Calculated properties

- Nb2W2CN in P4mm: DFT (PBEsol) electronic density of states near the Fermi level (within about 0.2 eV) 0.351 states/eV per atom, VRH shear modulus G 175.8 GPa, aggregate Young's modulus Y (VRH) 444.9 GPa, second-order elastic constant C<sub>11</sub> 537.3 GPa, second-order elastic constant C<sub>12</sub> 192.6 GPa, second-order elastic constant C<sub>13</sub> 204.8 GPa
- calcite-type GaBO3 in R-3c: vdW-DF-cx (remark: doubtful) hole conductivity effective mass (directional harmonic mean) 1.408 m_0